Compound  Symmetry  Case  measured  Functional  Remark  VBM depth below vacuum [eV]
CoCl2·H2O  Pna2_1  (010)-oriented surface, outermost layer H, subsurface O, from the bulk band edges  -  HSE  -  7.33
NaVSi2O6  C2/c  (100)-oriented surface, outermost layer half a plane of NaV, subsurface O, from the bulk band edges  -  r2SCAN+U  -  3.51
Ba3NF3  P2_1/m  (100)-oriented surface, outermost layer F, subsurface Ba, from the bulk band edges  -  HSE  -  2.72
βII-dilithium manganese silicate  -  (120)-oriented surface, outermost layer Li, subsurface MnO, O and LiO, from the bulk band edges  -  HSE  -  5.59
In4GeSb2Te  I-42m  (001)-oriented surface, outermost layer half a plane of In, subsurface 2 Sb, from the bulk band edges  -  r2SCAN+rVV10  -  4.54
Mn2AlCr3Se8  R-3m  (01-12)-oriented surface, outermost layer half a plane of Mn, subsurface 2 Se and 2 Cr, from the bulk band edges  -  r²SCAN  -  5.71
La3AgSiS7  P6_3  (10-10)-oriented surface, outermost layer half a plane of Ag, subsurface S, from the bulk band edges  -  r²SCAN  -  5.10
BaYAgO3  P2_1/m  (011)-oriented surface, outermost layer Ba, subsurface O and AgO, from the bulk band edges  -  HSE  -  3.97
CuAlTeSe  Cc  (110)-oriented surface, outermost layer Se, subsurface Al, Se and Al, from the bulk band edges  -  HSE  -  5.73
ScTiO3  R-3  (0001)-oriented surface, outermost layer Sc, subsurface 3 O, from the bulk band edges  -  r2SCAN+U  -  5.58
Rb3Tm2Cu4Br13  Pn-3  (100) surface, ending in Rb3Br4 (out of Rb3Br5) over 2 Cu, from the bulk band edges  -  HSE  4f levels left out  5.67
BaFe2Se3  Pm  (100)-oriented surface, outermost layer Se, subsurface Ba, Se and 2 Fe, from the bulk band edges  -  r2SCAN+rVV10  -  4.83
Hf3Ni4Sb4  I-42m  (101)-oriented surface, outermost layer Sb, subsurface Ni, from the bulk band edges  -  r²SCAN  -  4.88
altaite (lead monotelluride)  -  (111)-oriented surface, outermost layer half a plane of Pb, subsurface Te, from the bulk band edges  PbTe (Fm-3m): ionisation energy 5 eV (photoemission threshold)  r2SCAN+rVV10  -  4.25
(NH4)2PaF7 (ammonium heptafluoroprotactinate(V))  P2_1/c  (100)-oriented surface, outermost layer half a plane of H2F2, subsurface H, from the bulk band edges  -  HSE  -  9.50
B4 magnesium selenide  -  (10-10)-oriented surface, outermost layer MgSe, subsurface MgSe, from the bulk band edges  -  HSE  -  6.92